DFT results

Compound  Space group  Method  Remark  Formation energy [eV/atom]
hexagonal HfCu₂Al  P6₃/mmc, no. 194  r2SCAN+SOC  doubtful: it includes the strain energy of another functional's geometry  -0.4
orthorhombic HfTiC₂  Pmmn, no. 59  DFT-r2SCAN  -  -1.0